Calculated properties

Formula & Space group & Case & Method & Result \\
\hline
alpha-Ca & - & +1% biaxial strain in the (111) plane & r2SCAN & strain energy per atom 1.097 meV per atom; mean biaxial stress (tension positive) 0.414 GPa \\
half-Heusler NiSbSc & F$\bar{4}$3m & -2.4% uniaxial strain along [001] & PET-OMat-S+D3(BJ) (machine-learned potential) & strain energy per atom 6.627 meV per atom; uniaxial stress (+ tensile, − compressive) -4.971 GPa \\
zinc-blende AlP & F-43m & +1% biaxial strain in the (001) plane & rSCAN & strain energy per atom 1.755 meV per atom; mean biaxial stress (tension positive) 1.361 GPa \\
rock-salt CTa & Fm$\bar{3}$m & +1.6% biaxial strain in the (001) plane, other dimensions held & PET-OMAD-S (machine-learned potential) & strain energy per atom 12.96 meV per atom; mean biaxial stress (tension positive) 11.40 GPa \\